Computed values

## orthorhombic calcium aluminum germanide Ca2AlGe [Amm2, #38]
r²SCAN results
volumetric mass density: 2.83 g/cm³
E_hull (compound itself excluded from the hull): 32 meV/atom
cohesive energy per atom: 3.48 eV atom⁻¹
electronic density of states at the Fermi level N(EF): 0.28 per eV per atom

## hexagonal lanthanum vanadium germanide LaVGe3 [P63/mmc, #194]
r2SCAN+rVV10 results
volumetric mass density: 6.95 g/cm³
E_hull (compound itself excluded from the hull): -51 meV/atom
cohesive energy per atom: 4.93 eV atom⁻¹
electronic density of states at the Fermi level N(EF): 0.13 per eV per atom

## Zr10Pb3Sn3 [P-62m]
r²SCAN results
volumetric mass density: 8.46 g/cm³
cohesive energy per atom: 5.20 eV atom⁻¹
electronic density of states at the Fermi level N(EF): 0.51 per eV per atom

## triclinic nickel tin fluoride NiSnF4 [P-1, #2]
r2SCAN+U results
volumetric mass density: 5.24 g/cm³
E_hull (compound itself excluded from the hull): 22 meV/atom